Simulation summary

Crystal; Symmetry; System; Theory; Remark; Result
monoclinic lanthanum monosilicate; P2_1/c; La-site Dy, on the 4e position, fractional coordinates 0.01, 0.12, 0.23; r2SCAN with HSE06 band edges; "further charges may be stable; 4f levels left out"; "charge-state transition level (+1/0) referenced to the VBM 0.83 eV; charge-state transition level (+1/0) under the CBM 5.41 eV"
La3AgSiSe7; P63; Zr on La's site; r2SCAN with HSE06 band edges; -; "charge-state transition level (+1/0) referenced to the VBM 1.71 eV; charge-state transition level (+1/0) under the CBM 0.65 eV"
orthorhombic lanthanum lutetium oxide; Pnma; Lu self-interstitial; r2SCAN with HSE06 band edges; -; "charge-state transition level (0/−1) referenced to the VBM 5.11 eV; charge-state transition level (0/−1) under the CBM 1.25 eV"
hexagonal H6HfK2; P-62m; K-site Ba; HSE06; -; "charge-state transition level (+1/0) referenced to the VBM 4.14 eV; charge-state transition level (+1/0) under the CBM 0.75 eV; charge-state transition level (0/−1) referenced to the VBM 4.68 eV; charge-state transition level (0/−1) under the CBM 0.21 eV"
hexagonal Al5C3N; P6_3/mmc; N-site vacancy; r2SCAN with HSE06 band edges; further charges may be stable; "charge-state transition level (+1/0) referenced to the VBM 2.30 eV; charge-state transition level (+1/0) under the CBM 0.02 eV"
tetragonal Hf2Pt4Sb4Zr; I-42m; Sb-site O, Wyckoff 4c, x = 0, y = 0.5, z = 0; HSE06; further charges may be stable; "charge-state transition level (0/−1) referenced to the VBM 0.73 eV; charge-state transition level (0/−1) under the CBM 0.74 eV; charge-state transition level (−1/−2) referenced to the VBM 1.18 eV; charge-state transition level (−1/−2) under the CBM 0.28 eV"
orthorhombic Bi2GeO5; Cmc2_1; Ge-site Sb; r2SCAN with HSE06 band edges; -; "charge-state transition level (+1/−1) referenced to the VBM 2.02 eV; charge-state transition level (+1/−1) under the CBM 1.74 eV"
In6TeO12; R-3; Te vacancy; HSE06; further charges may be stable; "charge-state transition level (−1/−2) referenced to the VBM 2.49 eV; charge-state transition level (−1/−2) under the CBM 0.38 eV"
monoclinic In2O7Ti2; C2/m; O-site N, 4i site at (0.43, 0, 0.73); HSE06; -; "charge-state transition level (+3/+2) referenced to the VBM 1.48 eV; charge-state transition level (+3/+2) under the CBM 3.38 eV; charge-state transition level (0/−1) referenced to the VBM 2.10 eV; charge-state transition level (0/−1) under the CBM 2.76 eV"
tetragonal ordered Mg0.2Cd0.8S; I-4; Cd-site vacancy; HSE06; further charges may be stable; "charge-state transition level (+4/+2) referenced to the VBM 0.05 eV; charge-state transition level (+4/+2) under the CBM 2.54 eV; charge-state transition level (+2/0) referenced to the VBM 0.85 eV; charge-state transition level (+2/0) under the CBM 1.74 eV; charge-state transition level (0/−2) referenced to the VBM 1.30 eV; charge-state transition level (0/−2) under the CBM 1.29 eV"
perovskite lanthanum indium oxide; -; La-site Zr; HSE06; further charges may be stable; "charge-state transition level (+1/−1) referenced to the VBM 4.24 eV; charge-state transition level (+1/−1) under the CBM 0.07 eV"
monoclinic AcAgCaTe3; P2_1/m; Ag-site Sr; HSE06; -; "charge-state transition level (+1/0) referenced to the VBM 1.45 eV; charge-state transition level (+1/0) under the CBM 0.03 eV"